Calculated properties

Crystal; Symmetry; System; Theory; Result; measured
CCl3F3Si; #12; -; OFR2; calculated band gap 6.31 eV; -
La2NOCl; #156; constrained to the Ac2NOCl lattice; r2SCAN; bulk modulus 34 GPa; -
Ca2TaCo4Si3; #115; constrained to the Ca2TaIr4Si3 lattice; PBEsol; "elastic constant C33 60.48 GPa; elastic constant C44 49.47 GPa; Poisson's ratio (Hill average) 0.210; longitudinal speed of sound in a polycrystal 4.461 km/s; transverse speed of sound in a polycrystal 2.703 km/s; elastic Debye temperature 344.2 K"; -
Ba3SrNb2O9; P-3m1; +2.4% uniaxial strain along [11-20], other dimensions held; MACE-MPA-0 (machine-learned potential); "energy relative to the unstrained cell 4.747 meV/atom; uniaxial stress, positive in tension 3.747 GPa"; -
AuS2Cl; #20; uniaxial [100] strain of -1%; rev-vdW-DF2; volume 24.4 Å³ per atom; -
BaMg2LaNi; #123; -; PBEsol; volume 28.1 Å³ per atom; -
indium(III) oxide; #12; external pressure of 8 GPa; r2SCAN; mean electron mass 0.18 electron masses; In2O3 (cubic, Ia-3) at ambient pressure: electron mass = 0.3 m_e
Ir3RuTe8; #148; -; SevenNet-0 (machine-learned potential); "elastic constant C44 35.48 GPa; Poisson's ratio (Hill average) 0.366; longitudinal speed of sound in a polycrystal 4.078 km/s; transverse speed of sound in a polycrystal 1.872 km/s; elastic Debye temperature 220.6 K"; -